First-principles data

r²SCAN-D4//PBE0-D3(BJ) run on gas-phase reaction Ti(C5Me5)(OMe)3 + HF → TiF(OMe)3 + C5Me5H (remark: not checked against measurements) finished: heat of reaction at 298 K (ΔH, negative if exothermic) = -47.1 kJ mol⁻¹
ωB97M(2)//PBE0-D3(BJ) run on gas-phase reaction In(OMe) → InH + HCHO (remark: not checked against measurements) finished: heat of reaction at 298 K (ΔH, negative if exothermic) = 186.8 kJ mol⁻¹